At the r²SCAN+rVV10 level, a periodic (110) heterostructure of alternating SrTiO3 and BaTiO3 perovskite layers (1/1 cation-layer stacking, stress-free) (remark: not checked against measurements) shows an energy of formation from the perovskites, 0.5 SrTiO3 + 0.5 BaTiO3 of 30.9 meV per formula unit.